Sn2V2S3Se5 (No. 8), sheet, 1 layer by r²SCAN+D3(BJ) => net magnetic moment μ 0.18 Bohr magnetons per atom
(100) CrBO4 surface (No. 82), 4.6 Å film by r²SCAN+rVV10 => net magnetic moment μ 0.17 Bohr magnetons per atom
CaMnF6 (calcium manganese fluoride) (No. 12), (100) surface plane, 7.8 Å film by optPBE-vdW => net magnetic moment μ 0.38 Bohr magnetons per atom
EuCrO4 (I41/amd), (100) surface, 10.9 Å film by GGA-PBEsol => net magnetic moment μ 1.17 Bohr magnetons per atom
CuSO4 (No. 11), sheet, 2 layers by HISS (remark: not the ground state) => net magnetic moment μ 0.17 Bohr magnetons per atom
ErV2Ga4 intermetallic (No. 139) by HISS => net magnetic moment μ 0.66 Bohr magnetons per atom
MnFe2GeN (No. 140) by v2-sregTM => net magnetic moment μ 0.39 Bohr magnetons per atom
MgTbNi intermetallic (No. 63) by vdW-DF2 => net magnetic moment μ 2.00 Bohr magnetons per atom